{"formula": "elemental silicon (Si)", "case": "Si(i) center, charge 0, atom: Si with 7 Si at 2.32 to 2.93 Å, part of the defect", "xc": "r²SCAN ΔSCF", "remark": "such values missed their lab check; one k-point can split like atoms by about 0.3 eV; the frozen core may make Si's shifts 10 to 20% too large", "Si 2p core-level binding energy shift from the defect-free crystal [eV]": -0.03, "initial-state component of the silicon 2p XPS chemical shift, referenced to the defect-free host [eV]": 0.23, "final-state relaxation contribution to the Si 2p BE shift from the perfect-lattice value [eV]": -0.26}
{"formula": "4H-carborundum", "sg": "P63mc, #186", "case": "Cl(C)-F(i) pair, 4H polytype, charge 0, on the C site with 4 Si at 1.88 to 1.90 Å, atom: Si with 3 C at 1.85 Å and 3 Si at 2.48 to 2.54 Å, 2.7 Å from the defect", "xc": "PBEsol ΔSCF on r²SCAN geometries", "remark": "such values missed their lab check; the frozen core may make Si's shifts 10 to 20% too large", "ΔEB(Si 2p) relative to the same site in the perfect lattice [eV]": -1.03, "Si 2p BE shift referenced to the mean over Si sites in the pristine host [eV]": -1.05}